Calculated properties

AuAlS$_{2}$ [P6$_{3}$/mmc, #194], mobile electrons by HSE06 with spin–orbit coupling → thermoelectric power at 300 K and a carrier density of 1e+18 cm⁻³ -435 μV/K, thermoelectric power at 300 K and a carrier density of 1e+19 cm⁻³ -242 μV/K, thermoelectric power at 300 K and a carrier density of 1e+20 cm⁻³ -84 μV/K
MgGeF$_{6}$ [Fm$\bar{3}$m, #225], mobile electrons by HSE06 with spin–orbit coupling → thermoelectric power at 300 K and a carrier density of 1e+18 cm⁻³ -422 μV/K, thermoelectric power at 300 K and a carrier density of 1e+19 cm⁻³ -230 μV/K, thermoelectric power at 300 K and a carrier density of 1e+20 cm⁻³ -78 μV/K